beta-Si3N4 (P63/m), initialized in the P63 phase
functional: PBE+D3(BJ)
remark: doubtful: it includes the strain energy of another functional's geometry
relative energy vs. the I-43d polymorph: -74.25 meV/atom